Computed values

titanium rhodium aluminum carbide Ti7RhAl4C4 (P-3m1, trigonal), middle pair | DFT (r2SCAN) | shortest Rh–Rh distance: 4.517 Å